First-principles data

C6H18Br2N2Pd (space group C2/m), on the lattice of C6H18Cl2N2Pd; HSE06; computed band gap: 3.5 eV
WCo4Rh4 (space group Cm), biaxially strained by +1% in the (100) plane; PBEsol; computed band gap: 0.0 eV
Y2C3N6 (space group C2/m); SCAN; computed band gap: 2.8 eV
MgLa2FeO6 (space group C2/m), under an applied pressure of 4 GPa; PBEsol+SOC; computed band gap: 0.0 eV
orthorhombic Ti3Sn; HISS; computed band gap: 0.0 eV
SbGaCl6 (space group R-3); LDA; computed band gap: 1.9 eV
SnSi5C6 (space group R3), -3% uniaxial strain along [0001]; r2SCAN; computed band gap: 2.7 eV
Zr2Ir2Cu (space group C2/c), using the Zr2Co2Cu cell parameters; SOGGA11; computed band gap: 0.0 eV
CTe2 (space group Pbcn); HSE12s; computed band gap: 1.5 eV
BaLa2O4 (space group Cmcm); r²SCAN0; computed band gap: 5.0 eV
La4GeP2Se (space group Cmmm); HSE06; computed band gap: 0.0 eV
Ti2Pd2GeSi (space group Pmc2_1); HSEsol; computed band gap: 0.0 eV
MgFeIrSn (space group F-43m); WC; computed band gap: 0.0 eV
Na2MgCl2Br2 (space group Cmmm); HSE06; computed band gap: 5.8 eV
Sr3ZrFeRuO9 (space group P3m1); PBEsol; computed band gap: 0.0 eV
Co4Si (space group I4/m), (001)-layered antiferromagnetic order; HSE06; computed band gap: 0.0 eV
BaCuSn3 (space group I4mm), on the lattice of BaPdSn3; MS1; computed band gap: 0.0 eV
Cd3Se2S (space group Pm); r2SCAN; computed band gap: 1.2 eV
Cu3AgSn2S4Se2 (space group P1); LC-ωPBE; computed band gap: 5.2 eV
In4SeS (space group R-3m), at 2 GPa; r2SCAN; computed band gap: 0.0 eV
ScHf2NbO8 (space group I-4m2); HSE06; computed band gap: 4.3 eV
In2HfSiO7 (space group Cm), -0.8% strain applied along the [001] axis; HSE06; computed band gap: 4.5 eV
TiAgZn6 (space group P4/mmm); HSE06; computed band gap: 0.0 eV
AgCuZn4 (space group C2/m); HISS; computed band gap: 0.0 eV